According to PBEsol, NiAu2 (No. 12) has a bulk modulus B0 of 185 GPa. At the HISS level, a neutral O vacancy in Ti5Si3O (P63/mcm) (36-atom cell) shows a density of states within about 0.4 eV of the Fermi energy of 0.369 states/eV per atom.